Calculated properties

Within SevenNet-l3i5 (machine-learned potential), Cd2ZnO2Cl2 (C2/m) is found to have a bulk modulus K of 55 GPa.

Within MACE-MPA-0 (machine-learned potential), Nb3TaO8 (Pmmm) is found to have a bulk modulus K of 228 GPa.

TiMo (Fd-3m) was studied in EAM (force field), where its bulk modulus K equals 158 GPa.

Be2Zn5S7 (R3m) was studied in PET-OMAD-S (machine-learned potential), where its bulk modulus K equals 80 GPa.